## orthorhombic Mn-Co-Pd-Fe compound MnCoPd$_{3}$Fe$_{3}$ in Pmm2
DFT-PBEsol results
magnetization M: 1.9 μ_B/atom

## trigonal Pr$_{2}$O$_{3}$ (praseodymium oxide) in P$\bar{3}$m1, -1% uniaxial strain along [0001]
DFT-HSE06 results
magnetization M: 0.8 μ_B/atom